DFT results

Mg3Cu2In (P4/mmm, #123); r²SCAN; lowest optical phonon at the zone centre (negative if imaginary) 63.29 cm⁻¹
ordered ZnS0.25Se0.5Te0.25 (Pmm2, #25); PET-MAD-S 1.6 (machine-learned potential); lowest optical phonon at the zone centre (negative if imaginary) 55.91 cm⁻¹
BaSr2O3 (P-3m1, #164); PBEsol; lowest optical phonon at the zone centre (negative if imaginary) 65.40 cm⁻¹; mean electronic relative permittivity 4.059; mean linear thermal expansion coefficient at 300 K 13.45 10⁻⁶/K; thermal expansion coefficient across the c axis at 300 K 13.44 10⁻⁶/K; thermal expansion coefficient along the c axis at 300 K 13.46 10⁻⁶/K; mean Grüneisen parameter at 300 K 1.678
BaAg2Si2 (I4/mmm, #139); LDA; lowest optical phonon at the zone centre (negative if imaginary) 74.81 cm⁻¹
Sr3CaO4 (Pm-3m), -0.5% uniaxial strain along [001]; r²SCAN; lowest optical phonon at the zone centre (negative if imaginary) 96.08 cm⁻¹
SbSeO (I4/mmm, #139), in the BiSeO lattice; HSE06; lowest optical phonon at the zone centre (negative if imaginary) -172.0 cm⁻¹
AgCuGa2O4 (P-6m2); HSE06; lowest optical phonon at the zone centre (negative if imaginary) 43.11 cm⁻¹
Zr2CO (R-3m, #166); PBEsol; lowest optical phonon at the zone centre (negative if imaginary) 182.9 cm⁻¹; resistivity from phonons at 300 K (in the basal plane) 11.81 μΩ cm; resistivity from phonons at 300 K (along c) 31.98 μΩ cm; electron-phonon coupling constant λ 0.454; electrons' mean free path at 300 K 7.940 nm
SrCaCdAsSb (Cmc21, #36), ε = +2% along [100], all other strain components zero; r²SCAN; lowest optical phonon at the zone centre (negative if imaginary) 49.94 cm⁻¹
ordered Si0.1Ge0.9 (I-4m2, #119), +1.6% uniaxial deformation along [110]; HSE06; lowest optical phonon at the zone centre (negative if imaginary) 67.41 cm⁻¹
Na2TeO4 (sodium tellurate) (I4/mmm, #139); r²SCAN+D3(BJ); lowest optical phonon at the zone centre (negative if imaginary) 67.20 cm⁻¹; mean electronic relative permittivity 3.110; long-wavelength refractive index (mean over directions) 1.764; birefringence (extraordinary less ordinary index) -0.103
Al2GeS (I-42d, #122), -1% (110) biaxial strain; HSE06; lowest optical phonon at the zone centre (negative if imaginary) 98.72 cm⁻¹
AgSnBr3 (P1); PBEsol; lowest optical phonon at the zone centre (negative if imaginary) 22.30 cm⁻¹; mean electronic relative permittivity 4.946; long-wavelength refractive index (mean over directions) 2.224
NbNi (Pmma, #51); HSE06; lowest optical phonon at the zone centre (negative if imaginary) -44.16 cm⁻¹
K4HClBr2 (P2/m, #10); PBEsol; lowest optical phonon at the zone centre (negative if imaginary) 44.83 cm⁻¹; mean electronic relative permittivity 2.616; long-wavelength refractive index (mean over directions) 1.617
α-ThSi2-type lanthanum disilicide; r²SCAN; lowest optical phonon at the zone centre (negative if imaginary) 106.7 cm⁻¹; resistivity from phonons at 300 K (in the basal plane) 20.29 μΩ cm; resistivity from phonons at 300 K (along c) 22.46 μΩ cm; electron-phonon coupling constant λ 0.470; electrons' mean free path at 300 K 7.641 nm [experimental value: resistivity = 236 μΩ cm (293 K), resistivity = 274 μΩ cm (298 K)]